Simulation summary

Tb₂Ni₁₂As₇ in #174
functional: PBE
lattice constant a: 9.347 Å
lattice constant c: 3.843 Å